Computed values

Crystal & Symmetry & Functional & Result \\
\hline
Y$_{8}$C$_{3}$OS$_{4}$ & R$\bar{3}$m, no. 166 & r2SCAN & Y 4d PDOS at E$_{F}$ (states/eV/Y atom) 0.34; C 2p PDOS at E$_{F}$ (states/eV/C atom) 0.069; O 2p PDOS at E$_{F}$ (states/eV/O atom) 0.031; S 3p PDOS at E$_{F}$ (states/eV/S atom) 0.046 \\
CuP$_{2}$ & Pna2$_{1}$, no. 33 & r2SCAN & Cu 3d PDOS at E$_{F}$ (states/eV/Cu atom) 0.19; P 3p PDOS at E$_{F}$ (states/eV/P atom) 0.35 \\
La$_{2}$IrSn & P2$_{1}$/m, no. 11 & r2SCAN & La 5d PDOS at E$_{F}$ (states/eV/La atom) 0.61; La 4f PDOS at E$_{F}$ (states/eV/La atom) 0.090; Ir 5d PDOS at E$_{F}$ (states/eV/Ir atom) 0.29; Sn 5s PDOS at E$_{F}$ (states/eV/Sn atom) 0.031; Sn 5p PDOS at E$_{F}$ (states/eV/Sn atom) 0.91 \\
ScNiAuZn & F$\bar{4}$3m, no. 216 & r2SCAN & Sc 3d PDOS at E$_{F}$ (states/eV/Sc atom) 0.69; Ni 3d PDOS at E$_{F}$ (states/eV/Ni atom) 0.58; Au 5d PDOS at E$_{F}$ (states/eV/Au atom) 0.081; Zn 3d PDOS at E$_{F}$ (states/eV/Zn atom) 0.007 \\
Sr$_{3}$AcMn$_{2}$O$_{8}$ & Amm2, no. 38 & r2SCAN+U & Sr 4d PDOS at E$_{F}$ (states/eV/Sr atom) 0.002; Mn 3d PDOS at E$_{F}$ (states/eV/Mn atom) 0.17; Ac 6d PDOS at E$_{F}$ (states/eV/Ac atom) 0.004; Ac 5f PDOS at E$_{F}$ (states/eV/Ac atom) 0.001; O 2p PDOS at E$_{F}$ (states/eV/O atom) 0.030 \\
ordered CaPd$_{2}$Sn$_{1.5}$Ge$_{0.5}$ & P$\bar{4}$m2, no. 115 & r2SCAN & Ca 3d PDOS at E$_{F}$ (states/eV/Ca atom) 0.35; Pd 4d PDOS at E$_{F}$ (states/eV/Pd atom) 0.25; Sn 5s PDOS at E$_{F}$ (states/eV/Sn atom) 0.048; Sn 5p PDOS at E$_{F}$ (states/eV/Sn atom) 0.53; Ge 4s PDOS at E$_{F}$ (states/eV/Ge atom) 0.076; Ge 4p PDOS at E$_{F}$ (states/eV/Ge atom) 0.43 \\
La$_{3}$CuGe & C2/m, no. 12 & r2SCAN & La 5d PDOS at E$_{F}$ (states/eV/La atom) 0.87; La 4f PDOS at E$_{F}$ (states/eV/La atom) 0.095; Cu 3d PDOS at E$_{F}$ (states/eV/Cu atom) 0.078; Ge 4s PDOS at E$_{F}$ (states/eV/Ge atom) 0.024; Ge 4p PDOS at E$_{F}$ (states/eV/Ge atom) 0.29 \\
Sc4InAl3 & Pmma & r2SCAN & Sc 3d PDOS at E$_{F}$ (states/eV/Sc atom) 0.67; In 5s PDOS at E$_{F}$ (states/eV/In atom) 0.011; In 5p PDOS at E$_{F}$ (states/eV/In atom) 0.10; Al 3p PDOS at E$_{F}$ (states/eV/Al atom) 0.16 \\
LaInAl & Immm, no. 71 & r2SCAN & La 5d PDOS at E$_{F}$ (states/eV/La atom) 0.91; La 4f PDOS at E$_{F}$ (states/eV/La atom) 0.057; In 5s PDOS at E$_{F}$ (states/eV/In atom) 0.014; In 5p PDOS at E$_{F}$ (states/eV/In atom) 0.21; Al 3p PDOS at E$_{F}$ (states/eV/Al atom) 0.24 \\
Y$_{3}$Pt$_{2}$Sn$_{4}$ & C2/m, no. 12 & r2SCAN & Y 4d PDOS at E$_{F}$ (states/eV/Y atom) 0.55; Pt 5d PDOS at E$_{F}$ (states/eV/Pt atom) 0.19; Sn 5s PDOS at E$_{F}$ (states/eV/Sn atom) 0.020; Sn 5p PDOS at E$_{F}$ (states/eV/Sn atom) 0.34 \\
BiAuTe & P3m1, no. 156 & r2SCAN+rVV10 & Bi 6s PDOS at E$_{F}$ (states/eV/Bi atom) 0.026; Bi 6p PDOS at E$_{F}$ (states/eV/Bi atom) 0.47; Au 5d PDOS at E$_{F}$ (states/eV/Au atom) 0.091; Te 5s PDOS at E$_{F}$ (states/eV/Te atom) 0.026; Te 5p PDOS at E$_{F}$ (states/eV/Te atom) 0.32 \\
TmRh2Ge2 & I4/mmm & r2SCAN & Tm 5d PDOS at E$_{F}$ (states/eV/Tm atom) 0.66; Rh 4d PDOS at E$_{F}$ (states/eV/Rh atom) 0.49; Ge 4s PDOS at E$_{F}$ (states/eV/Ge atom) 0.023; Ge 4p PDOS at E$_{F}$ (states/eV/Ge atom) 0.25 \\
HoRh4B4 & P42/nmc & r2SCAN & Ho 5d PDOS at E$_{F}$ (states/eV/Ho atom) 0.56; Rh 4d PDOS at E$_{F}$ (states/eV/Rh atom) 0.55; B 2p PDOS at E$_{F}$ (states/eV/B atom) 0.27 \\
SmNiGa4 & Cmcm & r2SCAN & Sm 5d PDOS at E$_{F}$ (states/eV/Sm atom) 0.43; Ni 3d PDOS at E$_{F}$ (states/eV/Ni atom) 0.32; Ga 4s PDOS at E$_{F}$ (states/eV/Ga atom) 0.049; Ga 4p PDOS at E$_{F}$ (states/eV/Ga atom) 0.21 \\
La8Si5Sb & I-4 & r2SCAN & La 5d PDOS at E$_{F}$ (states/eV/La atom) 1.03; La 4f PDOS at E$_{F}$ (states/eV/La atom) 0.071; Si 3p PDOS at E$_{F}$ (states/eV/Si atom) 0.11; Sb 5s PDOS at E$_{F}$ (states/eV/Sb atom) 0.007; Sb 5p PDOS at E$_{F}$ (states/eV/Sb atom) 0.072 \\
Nd5Co19B6 & P6/mmm & r2SCAN & Nd 5d PDOS at E$_{F}$ (states/eV/Nd atom) 0.28; Co 3d PDOS at E$_{F}$ (states/eV/Co atom) 0.62; B 2p PDOS at E$_{F}$ (states/eV/B atom) 0.16 \\